{"formula": "BiGe2SbSe5", "sg": "Cm, #8", "xc": "WC", "remark": "doubtful: it includes the strain energy of another functional's geometry", "energy of mixing from Ge2Sb2Se5 and Ge2Bi2Se5 in the Cm structure [meV/atom]": 2.013}